Calculations on manganese tin sulfide (Mn2SnS4) (Pnma, no. 62) with r²SCAN yield a crystallographic density Dx of 3.94 g/cc, an energy above the convex hull of competing phases of 46 meV/atom and a cohesive energy of 3.88 eV per atom. When Mn2SnS4 (tetragonal) is measured, the density is 4.15 g/cm³ (calculated from X-ray cell).
Calculations on FeSbSe (P21/c, no. 14) with rev-vdW-DF2 yield a crystallographic density Dx of 7.86 g/cc and an energy above the convex hull of competing phases of -79 meV/atom. As measured, FeSbSe (P21/c) has a density of 7.65 g/cm³ (arsenopyrite type, 298 K, X-ray density).
With r2SCAN+rVV10, we obtain for vanadium molybdenum oxide (V3MoO6) (R3, no. 146) a crystallographic density Dx of 5.62 g/cc, an energy above the convex hull of competing phases of 37 meV/atom and a cohesive energy of 6.27 eV per atom.
With r²SCAN, we obtain for intermetallic Dy4CoCu3 (Pmm2, no. 25) a crystallographic density Dx of 9.04 g/cc, an energy above the convex hull of competing phases of 22 meV/atom and a total density of states (TDOS) at EF of 0.59 per eV per atom.
With HSE06, we obtain for RbCuTe3 (C2/c) a crystallographic density Dx of 5.00 g/cc and an energy above the convex hull of competing phases of 134 meV/atom.
Calculations on lithium manganese iron oxide (LiMnFeO4) (Imma, no. 74) with r²SCAN yield a crystallographic density Dx of 4.31 g/cc, an energy above the convex hull of competing phases of 36 meV/atom and a cohesive energy of 4.95 eV per atom.
With r²SCAN, we obtain for GeSiTe3 (P-1, no. 2) a crystallographic density Dx of 4.25 g/cc, an energy above the convex hull of competing phases of 24 meV/atom and a cohesive energy of 3.14 eV per atom.
With r2SCAN+D4, we obtain for lithium vanadium oxide (Li2V4O11) (C2/m, no. 12) a crystallographic density Dx of 3.47 g/cc and an energy above the convex hull of competing phases of 33 meV/atom.
With r²SCAN, we obtain for intermetallic SrCaZn (Pnma, no. 62) a crystallographic density Dx of 2.91 g/cc, an energy above the convex hull of competing phases of 22 meV/atom, a cohesive energy of 1.93 eV per atom and a total density of states (TDOS) at EF of 1.03 per eV per atom.
With r2SCAN+rVV10, we obtain for CdGaSbTe (Pmn21) a crystallographic density Dx of 5.72 g/cc, an energy above the convex hull of competing phases of 30 meV/atom and a cohesive energy of 2.75 eV per atom.
Calculations on YRuGa3 (Pm-3m) with r²SCAN yield a crystallographic density Dx of 7.63 g/cc, an energy above the convex hull of competing phases of 12 meV/atom, a cohesive energy of 4.42 eV per atom and a total density of states (TDOS) at EF of 0.33 per eV per atom.
Calculations on barium cobalt germanide (BaCo2Ge2) (I4/mmm, no. 139) with r²SCAN yield a crystallographic density Dx of 6.59 g/cc, an energy above the convex hull of competing phases of 53 meV/atom, a cohesive energy of 4.18 eV per atom and a total density of states (TDOS) at EF of 0.29 per eV per atom.